Simulation summary

We ran AM05+SOC on CsCl-type TiRu and found that its density of states within about 0.2 eV of the Fermi energy is 0.253 states/eV per atom.
We ran GFN1-xTB (tight binding) on SnSi3Ge4 in P3m1 and found that its density of states within about 0.2 eV of the Fermi energy is 0.089 states/eV per atom.
We ran SevenNet-0 (machine-learned potential) on CsAuICl in Cm (remark: doubtful: it relaxed to a cell whose proportions differ from the given one's by over 8%) and found that its ΔE_f is -1.11 eV per atom.
When LiAgCl2 in P-4m2 is calculated with PBEsol, the ΔE_f is -1.14 eV per atom.